DD-PBE0 on HSE06 geometries run on 4H-silicon carbide in P63mc, N–Cl defect pair (N_C–Cl_C), 4H host, +1 charge state, spin-1/2 center on two hexagonal C sites, symmetry close to C1 finished: summed spin population Σρ(C) = 0.28 electrons, summed spin population Σρ(Cl) = 0.02 electrons, summed spin population Σρ(N) = 0.00 electrons, summed spin population Σρ(Si) = 0.70 electrons